{"compound": "Bi₃Ti₃O₁₁", "space_group": "Pn3̄, cubic", "method": "r²SCAN", "theoretical density [g/cm^3]": 7.86, "energy relative to competing phases [meV per atom]": 49, "cohesion energy [eV atom⁻¹]": 5.38, "electronic density of states at the Fermi level N(EF) [per eV per atom]": 0.30}
{"compound": "Ra3TeO6", "space_group": "P-1", "method": "HSE", "total magnetic moment per atom [μB/atom]": 0.00}
{"compound": "Mg₈ThSi₇F₄₈", "space_group": "R3̄, rhombohedral", "method": "r²SCAN", "theoretical density [g/cm^3]": 3.40, "energy relative to competing phases [meV per atom]": 36, "cohesion energy [eV atom⁻¹]": 5.10}
{"compound": "Tl₆Cd₂Br₃Cl₇", "space_group": "Pm, monoclinic", "method": "G0W0 with spin-orbit coupling", "theoretical band gap [eV]": 3.81}